Calculated properties

formula; case; method; remark; result
the reaction Rh(MeCp)(chd)* → Rh(cyclo[C(CH2)CHCHCHCH])(chd)* + H* on Rh(100); chd: 1,3-cyclohexadiene; rev-vdW-DF2; "this method missed its lab check; an adsorbed state has a lower form, perhaps behind a barrier"; activation barrier from the adsorbed reactant 0.34 eV
reaction Ir(CH2CHCHCH2)(Cp)* → Ir(CH2CHCCH2)(Cp)* + H* on Ir(111) precovered with 5.6 NH per nm²; simulation cell of 1.61 nm² in the surface plane; rev-vdW-DF2; "this method missed its lab check on clean surfaces' barriers; the layer rearranges into a lower form than its reference; the layer has a lower arrangement that the search missed; counts from the reactant's rearranged layer; the top may be too high, as its layer is in a higher form than the reactant's; the search may have missed a lower arrangement of the layer"; activation barrier from the adsorbed reactant 1.09 eV
*HCOOH → *HCOO + *H on Ru(0001) predosed with chlorine to 5.9 atoms nm⁻²; simulation cell of 1.02 nm² in the surface plane; optB88-vdW//rev-vdW-DF2; the same calculation in rev-vdW-DF2 missed its lab check on clean surfaces' barriers; "activation barrier from the adsorbed reactant 0.42 eV; reverse activation barrier from the separately adsorbed products 1.07 eV; energy of the transition state less that on the clean surface, both relative to the gas 0.02 eV"
HCHO(ads) → CH2(ads) + O(ads) on Mo(110) at a C6H6 precoverage of 1.7 nm⁻²; simulation cell of 1.75 nm² in the surface plane; RPBE//rev-vdW-DF2; -; "activation barrier from the adsorbed reactant 0.52 eV; reverse activation barrier from the separately adsorbed products 2.06 eV"